First-principles data

An O atom (in C9H17N2O3Zr; bonded to 2 O) of the adsorbed product of the step O-Zr(C5H5)(NMe2)2* + O3 → O-Zr(C5H5)(NMe2)(NMeCH2-OOOH)* (earlier: ZrCp(NMe2)3 binds at O-H and loses NMe2 as HNMe2) on hydroxyl-covered monoclinic ZrO2(-111) with a bridging OH density of 4.5 × 10¹⁴ cm⁻² (coverage 0.75 per nm²) was studied in HSE06 ΔSCF on r2SCAN+rVV10 geometries (remark: its lab check passed, but had no case like this; the product may have lower forms; less sure, as electrons probably drifted into a level that the hole pulls down), where its core-level O 1s binding energy (from the vacuum level of the adsorbate-free surface, calibrated to one measured line) equals 539.63 eV and its core-level O 1s binding-energy shift (relative to the substrate's own line) equals 5.00 eV.
Within r2SCAN, the complex formed by a vacant Hf site and Ta incorporated on the Hf sublattice (VHf–TaHf) in HZO (Pc) (polar orthorhombic phase, Hf and Zr in alternate (001) planes, charge -1) is found to have a Bader charge of O (mean over 2 atoms 1.4 Å from the defect's centre) of -1.24 e, a Bader charge of O (one atom 2.5 Å from the defect's centre) of -0.77 e, a Bader charge of O (one atom 2.7 Å from the defect's centre) of -1.31 e, a Bader charge of O (one atom 2.9 Å from the defect's centre) of -1.32 e, a Bader charge of O (one atom 3.0 Å from the defect's centre, the lower in value of 2 sorts there) of -1.28 e and a Bader charge of O (one atom 3.0 Å from the defect's centre, the higher in value of 2 sorts there) of -0.63 e.
the first intermediate (INT1) of the Si(OH)2F-GeH3 + OH⁻ reaction in water (Si–Ge bond cleavage, cluster model of SiGe) (3 further explicit waters, etchant at 1 mol/L, associative path; at this point: adduct) was studied in B3LYP-D4/C-PCM, where its Si-Ge distance (bond to the leaving group) equals 2.402 Å.
Within rev-vdW-DF2 with HSE06 band edges, Re on Y's site in YAG (Y3Al5O12) (Ia-3d) (with the pure elements as reservoirs) (remark: not checked against measurements) is found to have a formation energy with Fermi level in mid gap of 8.83 eV and a most stable charge with Fermi level in mid gap of 1 e.